Computed values

At the B2GP-PLYP-D3(BJ)//ωB97X-D3(BJ) level, the CrO₂F⁺ + F + 2e⁻ channel in electron ionization of gaseous CrO₂F₂ (remark: not checked against measurements) shows a thermodynamic threshold energy at 0 K of 14.99 eV.
At the PBE0-D3(BJ)//ωB97X-D3(BJ) level, the gas-phase dissociative electron attachment e⁻ + SiH2(iBu) → SiH2⁻ + iBu (remark: not checked against measurements) shows a thermodynamic threshold energy at 0 K of 1.54 eV.
At the B2GP-PLYP-D3(BJ)//ωB97X-D3(BJ) level, polar dissociation of Mn₂(CO)₁₀(g) to Mn(CO)₅⁺ + Mn(CO)₅⁻ by electron collision (remark: not checked against measurements) shows a thermodynamic threshold energy at 0 K of 6.87 eV.
At the r2SCAN-D4//ωB97X-D3(BJ) level, the gas-phase dissociative ionization e⁻ + AlCl2(NEtMe) → AlCl2 + NEtMe⁺ (rearranged) + 2 e⁻ (remark: not checked against measurements) shows a thermodynamic threshold energy at 0 K of 9.02 eV.
At the PBE0-D3(BJ)//ωB97X-D3(BJ) level, the gas-phase dissociative electron attachment e⁻ + ZrEtCl2 → ZrEtCl⁻ + Cl (remark: not checked against measurements) shows a thermodynamic threshold energy at 0 K of 4.63 eV.
At the r2SCAN-D4//ωB97X-D3(BJ) level, the gas-phase dissociative electron attachment e⁻ + WH2F2 → WHF2 + H⁻ (remark: not checked against measurements; a ground state's spin is unsure) shows a thermodynamic threshold energy at 0 K of 2.33 eV.
According to PBE0-D3(BJ)//ωB97X-D3(BJ), the gas-phase electron-impact dissociative ionization e + C₂H₅ → CH₃⁺ + CH₂ + 2e (parent molecule: ethyl radical) (remark: not checked against measurements) has a thermodynamic threshold energy at 0 K of 14.25 eV.
According to ωB97M-V//ωB97X-D3(BJ), the gas-phase dissociative electron attachment e⁻ + LaCl2(NMe2) → LaCl(NMe2) + Cl⁻ (remark: not checked against measurements) has a thermodynamic threshold energy at 0 K of 1.87 eV.
According to PBE0-D3(BJ)//ωB97X-D3(BJ), the gas-phase dissociative ionization e⁻ + MoCpF → MoCp + F⁺ + 2 e⁻ (remark: not checked against measurements) has a thermodynamic threshold energy at 0 K of 23.81 eV.
At the B2GP-PLYP-D3(BJ)//ωB97X-D3(BJ) level, the gas-phase ion-pair formation e⁻ + HfCp(OH) → HfCp⁺ + OH⁻ + e⁻ (remark: not checked against measurements; a ground state's spin is unsure) shows a thermodynamic threshold energy at 0 K of 9.98 eV.
At the CCSD(T)//ωB97X-D3(BJ) level, the gas-phase dissociative ionization e⁻ + TiCl3(OSiH3) → TiCl3⁺ + SiH3O + 2 e⁻ (remark: not checked against measurements; some of this molecule's thresholds have a large triples correction) shows a thermodynamic threshold energy at 0 K of 13.84 eV.
According to B2GP-PLYP-D3(BJ)//ωB97X-D3(BJ), the gas-phase dissociative electron attachment e⁻ + Si(OMe)3(OiPr) → Si(OMe)2(OiPr) + OCH3⁻ (remark: not checked against measurements) has a thermodynamic threshold energy at 0 K of 3.82 eV.
According to ωB97M-V//ωB97X-D3(BJ), the gas-phase ion-pair formation e⁻ + Sn(OH)3 → Sn(OH)2⁺ + OH⁻ + e⁻ (remark: not checked against measurements) has a thermodynamic threshold energy at 0 K of 9.53 eV.
According to B2GP-PLYP-D3(BJ)//ωB97X-D3(BJ), the gas-phase dissociative ionization e⁻ + ZrF(NH2) → Zr(NH2)⁺ + F + 2 e⁻ (remark: not checked against measurements; a ground state's spin is unsure) has a thermodynamic threshold energy at 0 K of 12.68 eV.
According to ωB97M-V//ωB97X-D3(BJ), the gas-phase dissociative ionization e⁻ + HfCl3(acac) → HfCl2(acac)⁺ + Cl + 2 e⁻ (acac: acetylacetonato) (remark: not checked against measurements) has a thermodynamic threshold energy at 0 K of 10.43 eV.
According to ωB97M-V//ωB97X-D3(BJ), dissociative electron attachment to gas-phase SbH₂(NH₂) yielding H⁻ and SbH(NH₂) (remark: not checked against measurements) has a thermodynamic threshold energy at 0 K of 1.91 eV.
At the CCSD(T)//ωB97X-D3(BJ) level, the gas-phase dissociative electron attachment e⁻ + SiH3O → SiH3 + O⁻ (parent molecule: siloxy radical) (remark: not checked against measurements) shows a thermodynamic threshold energy at 0 K of 3.12 eV.
According to r2SCAN-D4//ωB97X-D3(BJ), the gas-phase dissociative electron attachment e⁻ + SiH3(NHtBu) → SiH2(NHtBu)⁻ + H (remark: not checked against measurements) has a thermodynamic threshold energy at 0 K of 2.66 eV.
According to r2SCAN-D4//ωB97X-D3(BJ), the gas-phase dissociative ionization e⁻ + HfCpF3 → HfCpF2 + F⁺ + 2 e⁻ (remark: not checked against measurements) has a thermodynamic threshold energy at 0 K of 24.25 eV.
At the ωB97M-V//ωB97X-D3(BJ) level, the gas-phase EI fragmentation pathway BOBr + e⁻ → BBr + O⁺ + 2e⁻ (remark: not checked against measurements; unsure, as CCSD(T) disagrees) shows a thermodynamic threshold energy at 0 K of 22.09 eV.
According to CCSD(T)//ωB97X-D3(BJ), the gas-phase ion-pair formation e⁻ + CrBr2 → CrBr⁺ + Br⁻ + e⁻ (remark: not checked against measurements) has a thermodynamic threshold energy at 0 K of 8.20 eV.
According to CCSD(T)//ωB97X-D3(BJ), the formation of the CoO⁺/Cl⁻ ion pair in electron collisions with free CoOCl molecules (remark: not checked against measurements; some of this molecule's thresholds have a large triples correction) has a thermodynamic threshold energy at 0 K of 9.19 eV.
At the r2SCAN-D4//ωB97X-D3(BJ) level, the formation of the WCl₃⁺/Br⁻ ion pair in electron collisions with free WCl₃Br molecules (remark: not checked against measurements; a ground state's spin is unsure) shows a thermodynamic threshold energy at 0 K of 8.17 eV.
According to CCSD(T)//ωB97X-D3(BJ), the PCl⁺ + F + 2e⁻ channel in electron ionization of gaseous PFCl (remark: not checked against measurements) has a thermodynamic threshold energy at 0 K of 13.96 eV.
According to B2GP-PLYP-D3(BJ)//ωB97X-D3(BJ), the gas-phase dissociative ionization e⁻ + AlH2(iPr) → AlH(iPr) + H⁺ + 2 e⁻ (remark: not checked against measurements) has a thermodynamic threshold energy at 0 K of 17.05 eV.
At the CCSD(T)//ωB97X-D3(BJ) level, the electron-attachment-induced fragmentation of vapor-phase RuBr₄ into RuBr₃⁻ and neutral Br (remark: not checked against measurements; a large triples correction) shows a thermodynamic threshold energy at 0 K of -1.82 eV.
At the r2SCAN-D4//ωB97X-D3(BJ) level, the gas-phase EI fragmentation pathway SOCl + e⁻ → SO + Cl⁺ + 2e⁻ (remark: not checked against measurements) shows a thermodynamic threshold energy at 0 K of 15.48 eV.
At the ωB97M-V//ωB97X-D3(BJ) level, the gas-phase ion-pair formation e⁻ + ZnMe(vinyl) → ZnMe⁺ + C2H3⁻ + e⁻ (remark: not checked against measurements) shows a thermodynamic threshold energy at 0 K of 10.05 eV.
According to B2GP-PLYP-D3(BJ)//ωB97X-D3(BJ), the gas-phase dissociative electron attachment e⁻ + Zr(allyl)Cl3 → Zr(allyl)Cl2⁻ + Cl (remark: not checked against measurements) has a thermodynamic threshold energy at 0 K of 3.10 eV.
According to ωB97M-V//ωB97X-D3(BJ), the gas-phase dissociative ionization e⁻ + MnOCl → MnCl⁺ + O + 2 e⁻ (remark: not checked against measurements; spin-contaminated) has a thermodynamic threshold energy at 0 K of 11.80 eV.
According to ωB97M-V//ωB97X-D3(BJ), dissociative electron attachment to gas-phase TaCl(NH₂) yielding Cl⁻ and Ta(NH₂) (remark: not checked against measurements; a ground state's spin is unsure; spin-contaminated) has a thermodynamic threshold energy at 0 K of 1.43 eV.
According to PBE0-D3(BJ)//ωB97X-D3(BJ), the gas-phase dissociative ionization e⁻ + InCl(NMe3) → In(NMe3) + Cl⁺ + 2 e⁻ (remark: not checked against measurements) has a thermodynamic threshold energy at 0 K of 17.51 eV.